Simulation summary

compound  system  theory  remark  result
adsorbate-free β-Si3N4(0001)  surface N atom (bonded to 2 Si, and to Si of the adsorbate; 0.2 Å below the adsorbate-free surface's top heavy atom) beside reacted SiH2(NHtBu)2 (split into C8H19N2Si (on N and Si), H (on Si) and 2 × H (on N)), surface concentration Γ = 0.67 nm⁻²  r²SCAN+rVV10  the surface is metastable, as it has a lower form; other products may be lower  shortest N–Si bond length 1.74 Å; longest N–Si bond 1.77 Å; nitrogen–silicon bond distance to the adsorbate 1.88 Å
hydroxylated monoclinic ZrO2(-111), with 4.5 bridging OH per nm²  N atom (bonded to 3 Si, and to Zr of the surface) of intact adsorbed trisilylamine, coverage 0.75 per nm²  r²SCAN+rVV10  -  shortest N–Si bond length 1.75 Å; longest N–Si bond 1.92 Å; adsorbate–surface N–Zr bond length 2.50 Å; vertical position with respect to the top non-H surface atom prior to adsorption 1.0 Å